First-principles data

HfZrTi2O8 (Pmm2), +3% shear strain between [001] and [010] by r²SCAN+D3(BJ)-ATM → calculated band gap E$_g$ 2.46 eV
rhombohedral C$_2$TiV (R-3m), -3% biaxial strain parallel to (11-20), zero out-of-plane strain by PBE → electronic density of states near the Fermi level (within about 0.2 eV) 0.383 states/eV per atom, average Fermi velocity 4.292 10⁵ m/s, mean biaxial stress (tension positive) -23.82 GPa
PtCoO2 (R-3m), -3% uniaxial strain along [11-20] by r2SCAN → mean atomic volume 10.1 Å3/atom
rhombohedral Cl$_3$Cs$_2$I$_3$Tl$_2$ (R3m), under biaxial strain of +1% in the (0001) plane by PBEsol → strain along the (0001) plane normal -1.243 %
hexagonal CoO$_3$Sc (P6$_3$/mmc), under an applied pressure of 3 GPa by r2SCAN (remark: doubtful: it includes the strain energy of another functional's geometry) → H − H(P4mm) -304.8 meV per atom
maslovite (BiPtTe) by SevenNet-0 (machine-learned potential) → mean atomic volume 25.7 Å3/atom
Al4Sb3P (P-43m), +3% uniaxial strain along [111], other dimensions held by PBE+D3 → calculated smallest direct gap 0.831 eV
monoclinic Cd$_3$HgS$_4$ (Pm) by HSE06@PBE → calculated smallest direct gap 1.663 eV